[rev-vdW-DF2] 2-atom nickel nucleus on the clean α-Al2O3(0001) surface, lowest total energy among the structures sampled, no cluster-surface reaction (remark: the same calculation in r2SCAN+rVV10 missed its lab check; the program warned about an electronic state; the flat form isn't level): binding energy per atom against free atoms (positive if bound) = 2.75 eV
[r2SCAN+rVV10] a 4-atom Co cluster on Si(111), with one CH3 on each top Si atom, lowest form found, unreacted with the surface (remark: this method missed its lab check; may include a change of the surface itself; an atom lies within the surface; rests on an intact structure that is metastable against reacting with the surface): binding energy per atom against free atoms (positive if bound) = 3.03 eV, energy to split into adsorbed clusters of 2 and 2 atoms = -1.67 eV
[DFT-PBEsol] Sn_3 cluster on the bare (0001) surface of θ-TaN with Ta as the outermost layer, lowest total energy among the structures sampled, no cluster-surface reaction (remark: the same calculation in r2SCAN+rVV10 missed its lab check; the program warned about an electronic state): binding energy per atom against free atoms (positive if bound) = 5.02 eV
[rev-vdW-DF2] 5-atom Pt nanocluster on ML h-BN, lowest total energy among the structures sampled, no cluster-surface reaction (remark: the same calculation in r2SCAN+rVV10 missed its lab check; the program warned about an electronic state): binding energy per atom against free atoms (positive if bound) = 3.55 eV
[HSE06+D3(BJ)//r2SCAN+rVV10] W cluster with 2 atoms on a free-standing MoS2 single layer containing V_S at one in 16 top S sites, lowest total energy among the structures sampled, no cluster-surface reaction (remark: the same calculation in r2SCAN+rVV10 missed its lab check; rests on an intact structure that is metastable against reacting with the surface; the program warned about an electronic state; the flat form isn't level): binding energy per atom against free atoms (positive if bound) = 5.07 eV
[rev-vdW-DF2] Ni_2 cluster on monolayer MoSe2, lowest total energy among the structures sampled, no cluster-surface reaction (remark: the same calculation in r2SCAN+rVV10 missed its lab check; rests on an intact structure that is metastable against reacting with the surface; the program warned about an electronic state): binding energy per atom against free atoms (positive if bound) = 2.95 eV
[DFT-PBEsol] supported Pt_3 cluster on Ru(0001) with a quarter-monolayer (2×2) adlayer of hcp-site O, lowest total energy among the structures sampled, no cluster-surface reaction (remark: the same calculation in r2SCAN+rVV10 missed its lab check; the program warned about an electronic state): binding energy per atom against free atoms (positive if bound) = 5.50 eV
[rev-vdW-DF2] Ni_4 cluster on monolayer WS2, lowest total energy among the structures sampled, no cluster-surface reaction (remark: the same calculation in r2SCAN+rVV10 missed its lab check; the program warned about an electronic state): binding energy per atom against free atoms (positive if bound) = 3.29 eV